Simulation summary

Pbcn HfO2 (111) slab in vacuum (5 cation layers), Miller indices based on a 4.9 × 5.7 × 5.2 Å unit cell, relaxed in-plane lattice constants, areas taken before relaxation, unpassivated by one-shot HSE06 on r2SCAN+rVV10 orbitals and geometries (remark: not checked against measurements; the film left that phase as it relaxed, and what it became depends on the search; the k-mesh can miss a band edge) => mean ionization potential (IP) of the top and bottom surfaces 8.00 eV, electron affinity averaged over both surfaces 2.20 eV, calculated band gap (counting any surface states) 5.80 eV
orthorhombic TiSi2 (space group Cmcm) by PBEsol on rescaled r2SCAN geometries (remark: not checked against measurements) => bulk ballistic conductance per unit area along [1-10] at 300 K 0.252 ×10¹⁵ S/m²
inward diffusion of H at the Ru/Si-terminated CsCl-type RuSi(110) surface, H areal density 1.4 nm⁻², initial state: most stable surface site, final state: most stable subsurface site no deeper than 2.15 Å by BEEF-vdW on rescaled rev-vdW-DF2 geometries (remark: not checked against measurements) => overall ΔE‡ (no ZPE correction) 1.18 eV
the gas-phase dissociation SiBr2I2⁺ (rearranged) → SiBrI2⁺ + Br by ωB97M-V//ωB97X-D3(BJ) (remark: not checked against measurements) => reaction energy for dissociation at 0 K 1.60 eV
clean Mo(110) surface, C atom (bonded to 3 C and Ru; one of 2 alike) of intact adsorbed Ru(EtCp)2, surface coverage 0.89 nm⁻² by r2SCAN on r2SCAN+rVV10 geometries (remark: partly dissociated, with a bond stretched by over 18%) => ground-state partial charge on C from Bader analysis -0.10 e, Bader charge of C with the core hole (hole charge included) -1.14 e, screening electrons gained by the adsorbate with the core hole (Bader count, which overstates charge transfer) 0.87
hexagonal AlN (space group P63mc), pure edge threading dislocation with b = 1/3⟨11-20⟩, Burgers vector 1/3⟨11-20⟩, line along [0001], glide plane (1-100), core structure: 5/7 ring, dipole array with cores 18 Å apart by r²SCAN (remark: this method missed its lab check; depends a little on where the elastic correction puts the line; microscopy shows another core structure; its two lowest structures tie in other cells; the structures' cores lie at unlike spacings) => core energy relative to the lowest-energy core structure in r2SCAN 0.317 eV/Å
reaction Ru(C6H6)(chd)* → Ru(cyclo[CH2CHCHCHCHCH])(C6H6)* + H* on Ru(0001) precovered with 1.3 chd per nm², 1.59 nm² cell, chd: 1,3-cyclohexadiene by rev-vdW-DF2 (remark: this method missed its lab check on clean surfaces' barriers; the search may have missed a lower arrangement of the layer) => energy barrier for the surface reaction from the adsorbed initial state 0.97 eV, change in apparent activation energy relative to the clean surface, both measured from the gas phase 0.25 eV
NH2O⁻ attack on the germanium model cluster GeH(GeH3)2-H in water with cleavage of the Ge–H bond, reactants plus 3 explicit H2O, etchant conc. 1 M, direct non-adduct route by ωB97M-V/SMD//B3LYP-D4 (remark: this method missed its lab check; the change with temperature is unreliable; ωB97M-V's barriers for Ge and SiGe are far above those from measured etch rates) => ΔG‡ at 80 °C (maximum rise in G from the reactants or any prior minimum) 135.5 kJ/mol, log10 of the per-bond transition state theory rate in s⁻¹ at 80 °C in 1 M etchant -7.2
Si(100)-p(2×2) (clean, buckled dimers), Al atom (bonded to 3 N, and to Si of the surface) of intact adsorbed Al(NMe2)3, surface coverage 0.85 nm⁻² by PBEsol ΔSCF on r2SCAN+rVV10 geometries (remark: not checked against measurements) => core-level Al 2p3/2 binding-energy shift (relative to Al bonded to 3 N in gaseous Al(NMe2)3) 0.30 eV
gas-phase reaction InHI2 → InHI + I by ωB97M-V//PBE0-D3(BJ) (remark: not checked against measurements) => enthalpy of bond dissociation at 298 K 264.2 kJ/mol, ΔG_r at 298 K and 1 bar 224 kJ/mol, ΔG_r at 500 K and 1 bar 197 kJ/mol, ΔG_r at 700 K and 1 bar 169 kJ/mol
gas-phase dissociative electron attachment e⁻ + MoO2Cl(NMe2) → MoO2Cl + NMe2⁻ by B2GP-PLYP-D3(BJ)//ωB97X-D3(BJ) (remark: not checked against measurements) => thermochemical threshold at 0 K 3.43 eV
the gas-phase dissociation ZnCpCl⁺ (rearranged) → ZnCp + Cl⁺ by ωB97M-V//ωB97X-D3(BJ) (remark: not checked against measurements) => reaction energy for dissociation at 0 K 8.83 eV